Task: estimate the DFT-r2SCAN result for GaAl5As5P in No. 8 (remark: doubtful: it includes the strain energy of another functional's geometry).
Answer: mixing enthalpy with respect to C2/m GaAl5As6 and C2/m GaAl5P6 1.714 meV/atom